First-principles data

crystal	case	method	remark	d_O-Ti [angstrom]	bond length between surface O and adsorbate Mo [angstrom]
clean anatase TiO2(101) surface	surface O atom (bonded to Ti, and to Mo of the adsorbate; 0.3 Å above the adsorbate-free surface's top heavy atom) beside reacted MoF6 (split into F5Mo (on O and Ti) and F (on Ti)), surface coverage 0.86 nm⁻²	r²SCAN+rVV10	other products may be lower	2.11	1.73